At the HSE06 hybrid DFT level, Sb substituting for S (site 1 of 3) in Cd2Zn4S3Se3 [P3m1] (1 in 12) shows a calculated E_LUMO − E_HOMO of 0.000 eV.